HSE run on tetragonal Cu2AlBS4 in I-4, no. 82, +1.6% biaxial strain in (001), no Poisson relaxation finished: calculated direct gap E_g,dir = 3.047 eV, energy relative to the unstrained structure = 5.114 meV per atom, mean biaxial stress (tension positive) = 3.010 GPa
TPSSh run on monoclinic Br2ICl in C2/m, no. 12, (001) plane strained biaxially by +3% finished: calculated direct gap E_g,dir = 2.100 eV
HSE run on monoclinic ordered Ba2PCl0.5Br0.5 in P2/m, no. 10 finished: calculated direct gap E_g,dir = 1.906 eV
revTPSS run on rhombohedral ordered In0.6Ga0.4As in R3m, no. 160, (0001) plane strained biaxially by +1.5% (remark: doubtful: the gap is so narrow that the bands may be crossed or inverted) finished: calculated direct gap E_g,dir = 0.060 eV